Calculated properties

Crystal; Space group; System; Method; Remark; Result
bare Cu(111) slab; -; "surface Cu atom (bonded to 9 Cu, and to Cl of the adsorbate; level with the adsorbate-free surface's top heavy atom; one of 9 alike) beside reacted SbCl3 (split into Sb (on Cu) and 3 × Cl (on Cu)), coverage 1.14 per nm²"; r2SCAN+rVV10; other products may be lower; "minimum Cu–Cu bond length 2.47 Å; length of the longest copper–copper bond 2.58 Å; bond length between surface Cu and adsorbate Cl 2.37 Å"
rutile cell of 8 TiO₂ formula units with 2 Ti replaced with Al and 1 O atom removed; -; lowest arrangement found, (001) film at -2% biaxial strain, space group Cm, the ideal rutile cell's axes a ≤ b, single domain at 0 K and fixed strain; LDA; "the same calculation in r2SCAN+rVV10 missed its lab check; undoped rutile TiO2 comes out much too soft"; "large-signal out-of-plane permittivity over ±1 MV/cm 62.2; electric-field-induced polarisation at 1 MV/cm along the stiffer of the two film-normal directions 5.22 μC/cm2; dielectric energy storage density under 1 MV/cm perpendicular to the film for the stiffer field sign 2.56 J/cm³"
HF-promoted aqueous hydrolysis of the Si-Si bond of Si(SiH₃)(OH)₂-SiH₃ (Si cluster model); -; 3 further explicit waters, etchant at 1 mol/L, direct path with no adduct; LC-ωPBE-D3(BJ)/SMD//B3LYP-D4; "this method missed its lab check; the change with temperature is unreliable"; log10 of the per-bond transition state theory rate in s⁻¹ at 80 °C in 1 M etchant -5.6
4H-silicon carbide; -; F_C–P_Si pair, 4H polytype, charge +1, spin 1/2, on the hexagonal site of Si and the quasi-cubic site of C, about C1 symmetry; PBEsol on HSE06 geometries; -; "combined contribution of all carbon atoms to the net spin magnetisation 0.25 electrons; combined contribution of all fluorine atoms to the net spin magnetisation 0.06 electrons; combined contribution of all phosphorus atoms to the net spin magnetisation 0.10 electrons; combined contribution of all silicon atoms to the net spin magnetisation 0.59 electrons"
Ru; P63/mmc; B migration by the interstitial mechanism, in the fastest direction, along [001], under 1 bar each of B2H6 and H2, as if the solution stayed dilute and no compound formed; RPBE + harmonic transition-state theory on rescaled r2SCAN geometries and vibrations; the same calculation in r2SCAN missed its lab check on diffusivities; log₁₀[Φ/(atoms m⁻¹ s⁻¹)] at 100 °C -5.6
thermal ALD of RuAl on Al-terminated RuAl(100) from RuH2(PF3)4, then Al(CH3)3, then H2; -; doses: 10 Pa for 2 s then 100 Pa for 10 s then 100 Pa for 10 s, with 5 s purges; a mean-field microkinetic model on r2SCAN+rVV10//rev-vdW-DF2 (worse than guessing on published processes); "this model missed its lab check; growth from the precursor alone may be false; the cycles deposit an excess of the co-reactant's metal, with solid AlP favoured; the co-reactant alone keeps depositing its own metal; the precursor alone deposits more if its residues can form a compound"; "net Al loading per cycle at T = 400 °C 60 atoms/nm²; net Ru loading per cycle at T = 400 °C 0.024 atoms/nm²"
SiMe3Cl adsorbed on Ir(111), with a quarter layer of O in fcc hollows (2×2); -; coverage 0.98 per nm², intact; vdW-DF2; "not checked against measurements; at best metastable, as a reacted form is lower in r2SCAN+rVV10"; adsorption energy, defined as E(adsorbate/surface) − E(surface) − E(free adsorbate) -0.56 eV
amorphous TiO₂ surface with an OH density of 4.1 nm⁻²; -; "reaction O-H* + Ru(tmm)(CO)3 → O-Ru(CO)3(tmm·H)* (Ru(tmm)(CO)3 = tricarbonyl(trimethylenemethane)ruthenium) at a full inhibitor layer of trimethoxy(propyl)silane (bound by Si(nPr)(OMe)3 + H* → SiC5H13O2* + CH4O; 2.0 per nm²), 1.46 nm² cell, gas at 10 Pa"; transition-state theory on HSE06-D3(BJ)//r2SCAN+rVV10; "not checked against measurements; one patch of a glass that a learned potential made; the product can fall back, so it assumes a further step that takes 1 s; with estimated vibrations"; "log10 of net reaction events per site per second at 150 °C, disregarding competing reactions -19.3; log10 of net reaction events per site per second at 250 °C, disregarding competing reactions -15.8; log10 of net reaction events per site per second at 350 °C, disregarding competing reactions -14.9"